Computed values

We ran PBEsol, with HSE06's band energies on B1 O4 V1 (space group I-4, tetragonal) (carriers: holes) and found that its relative contribution of acoustic modes to the resistivity of holes, to the nearest 5% is 35 % and its hole DOS effective mass from the HSE06 band structure is 6.53 m₀. When C2 Ge1 Si1 (space group P3m1, trigonal) (carriers: holes) is calculated with PBEsol, with HSE06's band energies, the relative contribution of acoustic modes to the resistivity of holes, to the nearest 5% is 40 % and the hole DOS effective mass from the HSE06 band structure is 1.06 m₀. When zinc monoselenide (space group P4/nmm, tetragonal) (carriers: both) is calculated with PBEsol, with HSE06's band energies, the relative contribution of acoustic modes to the resistivity of holes, to the nearest 5% is 5 % and the hole DOS effective mass from the HSE06 band structure is 0.69 m₀. We ran PBEsol, with HSE06's band energies on Au3 Br1 K1 Rb3 (space group R-3m, rhombohedral) (carriers: holes) and found that its relative contribution of acoustic modes to the resistivity of holes, to the nearest 5% is 0.00 % and its hole DOS effective mass from the HSE06 band structure is 0.22 m₀. We ran PBEsol, with HSE06's band energies on Cd1 Se4 Zn3 (space group P-43m, cubic) and found that its relative contribution of acoustic modes to the resistivity of holes, to the nearest 5% is 5 %, its hole transport relaxation time τh is 26 fs, its mobility of holes along the most favourable axis, computed using full matrix elements is 60 cm²/Vs, its abs(S) at nh = 10¹⁸ cm⁻³ (same model) is 470 uV/K, its hole DOS effective mass from the HSE06 band structure is 1.12 m₀ and its weighted hole mobility μ(m*_DOS/me)^(3/2) is 72 cm²/Vs. We ran PBEsol, with HSE06's band energies on Ge3 Ir2 S3 (space group R-3, rhombohedral) (carriers: holes) and found that its relative contribution of acoustic modes to the resistivity of holes, to the nearest 5% is 0.00 % and its hole DOS effective mass from the HSE06 band structure is 0.16 m₀. We ran PBEsol, with HSE06's band energies on Au2GaAlO4 (space group P-3m1) (carriers: holes) and found that its relative contribution of acoustic modes to the resistivity of holes, to the nearest 5% is 10 % and its hole DOS effective mass from the HSE06 band structure is 3.49 m₀.